DFT results

| crystal | space group | system | theory | remark | Eb (> 0 is attractive) for EF at the CBM [eV] |
|---|---|---|---|---|---|
| polar orthorhombic hafnium dioxide | Pca2₁, no. 29 | Sc on the Hf site neighboring Ti on the Hf site | hybrid DFT (HSE06) | some electrons of Sc_Hf–Ti_Hf(-6) may be the host's own; Sc_Hf–Ti_Hf(-6) may not be converged | -0.15 |